{"compound": "MgCdTeS", "space_group": "Pm", "method": "hybrid DFT (HSE06)", "min. optical phonon freq. at Γ (imag. as negative) [cm⁻¹]": 28.87}
{"compound": "Ga7PBi6", "space_group": "I-4m2, no. 119", "method": "DFT-PBEsol", "min. optical phonon freq. at Γ (imag. as negative) [cm⁻¹]": 24.91}
{"compound": "IrRhPt4Al6", "space_group": "I4/mmm, no. 139", "method": "DFT (r2SCAN)", "min. optical phonon freq. at Γ (imag. as negative) [cm⁻¹]": 37.23}
{"compound": "WCo", "space_group": "Pmma, no. 51", "system": "+1.5% biaxial strain in the (001) plane, other dimensions held", "method": "hybrid DFT (HSE06)", "min. optical phonon freq. at Γ (imag. as negative) [cm⁻¹]": 53.73}